Formula	Space group	Functional	Result
AgCd<sub>2</sub>IO<sub>6</sub>	R3, No. 146	DFT-r2SCAN	electron density of states mass 0.24 m_e; effective density of conduction states at 300 K 3e+18 per cm³; distance to the next conduction band 4.08 eV; hole mass 4.3 m_e; hole density of states mass 5.9 m_e; effective density of valence states at 300 K 3.6e+20 per cm³
BaTi<sub>2</sub>(P<sub>2</sub>O<sub>7</sub>)<sub>2</sub>	C2/c, No. 15	r²SCAN+U	electron density of states mass 6.9 m_e; effective density of conduction states at 300 K 4.6e+20 per cm³; distance to the next conduction band of its spin 0.05 eV; distance to the conduction bottom of the other spin 0.65 eV; hole mass 6.5 m_e; hole density of states mass 3.5 m_e
C<sub>8</sub>H<sub>12</sub>ClN<sub>3</sub>O<sub>3</sub>S	P2<sub>1</sub>, No. 4	r²SCAN+rVV10	electron density of states mass 9.7 m_e; effective density of conduction states at 300 K 7.6e+20 per cm³; distance to the next conduction band 0.00 eV; hole mass 5.8 m_e; hole density of states mass 6.8 m_e; effective density of valence states at 300 K 4.4e+20 per cm³
Na<sub>3</sub>ErCl<sub>6</sub>	P2<sub>1</sub>/c, No. 14	r²SCAN+rVV10	electron density of states mass 11 m_e; effective density of conduction states at 300 K 9e+20 per cm³; distance to the next conduction band 0.00 eV; hole mass 3.9 m_e; hole density of states mass 4.6 m_e; effective density of valence states at 300 K 2.5e+20 per cm³
Bi2CdO6	P321	DFT-r2SCAN	electron density of states mass 0.16 m_e; effective density of conduction states at 300 K 1.6e+18 per cm³; distance to the next conduction band 2.59 eV; hole mass 6.5 m_e; hole density of states mass 10 m_e; effective density of valence states at 300 K 7.9e+20 per cm³
double perovskite LiNd<sub>2</sub>IrO<sub>6</sub>	-	DFT-r2SCAN	electron density of states mass 4.0 m_e; effective density of conduction states at 300 K 2e+20 per cm³; distance to the next conduction band of its spin 0.00 eV; hole mass 13 m_e; hole density of states mass 11 m_e; effective density of valence states at 300 K 9.5e+20 per cm³
Rb<sub>2</sub>PbSeS	P2<sub>1</sub>/m, No. 11	r²SCAN+rVV10	electron density of states mass 1.8 m_e; effective density of conduction states at 300 K 5.9e+19 per cm³; distance to the next conduction band 0.91 eV; hole mass 1.1 m_e; hole density of states mass 2.4 m_e; effective density of valence states at 300 K 9.1e+19 per cm³
Rb<sub>2</sub>KNpCl<sub>8</sub>	P2/m, No. 10	r²SCAN+rVV10	electron density of states mass 17 m_e; effective density of conduction states at 300 K 1.7e+21 per cm³; distance to the next conduction band of its spin 1.27 eV; hole density of states mass 20 m_e; effective density of valence states at 300 K 2.3e+21 per cm³; distance to the next valence band of its spin 0.02 eV